- N2H4 adsorbed on Mo(110) precovered with 8.9 Cl per nm², 1.12 nm² cell: rev-vdW-DF2 (remark: the layer rearranges into a higher form than its reference, and a lower one may exist) d$_{min}$(N–Mo), adsorbate N to surface Mo 2.20 Å, N–H bond length in the adsorbate 1.03 Å, r(N–N) within the adsorbate 1.45 Å